formula  space group  case  theory  remark  result
Ga3AlPBi3  Pmm2  -  TASK  -  average DOS within approximately ±0.2 eV of the Fermi level 0.014 states/eV per atom
Mn2GeSn  P4/mmm  -  PBEsol  not the ground state  average DOS within approximately ±0.2 eV of the Fermi level 0.963 states/eV per atom; mean Fermi velocity ⟨vF⟩ 2.308 10⁵ m/s; DOS spin polarization near EF -30.02 %; elastic stiffness coefficient c11 183.6 GPa; elastic stiffness coefficient c12 51.80 GPa; elastic stiffness coefficient c13 55.03 GPa
C54 titanium digermanide  -  biaxially strained by +1% in the (010) plane  r²SCAN+SOC  -  average DOS within approximately ±0.2 eV of the Fermi level 0.344 states/eV per atom; strain energy 3.510 meV/atom; direction-averaged in-plane stress σip (positive for tension) 3.413 GPa
Ti4Mn3Ru  Pmmm  -  MVS  doubtful  average DOS within approximately ±0.2 eV of the Fermi level 0.746 states/eV per atom; DOS spin polarization near EF -59.19 %; largest atomic spin magnetic moment 2.177 Bohr magnetons
WNi2  Cmcm  -  PBEsol  -  average DOS within approximately ±0.2 eV of the Fermi level 0.733 states/eV per atom
rock-salt YSe  Fm-3m  +1.6% uniaxial strain along [001]  M06-SX  -  average DOS within approximately ±0.2 eV of the Fermi level 0.402 states/eV per atom; mean Fermi velocity ⟨vF⟩ 10.47 10⁵ m/s; strain energy 3.286 meV/atom; uniaxial tensile stress (negative in compression) 2.971 GPa
Sr2CaNbO6  C2/m  -  r2SCAN  -  average DOS within approximately ±0.2 eV of the Fermi level 1.098 states/eV per atom
Sc2TiNbGe2  P-4m2  +3% biaxial strain in the (001) plane  OFR2  -  average DOS within approximately ±0.2 eV of the Fermi level 0.663 states/eV per atom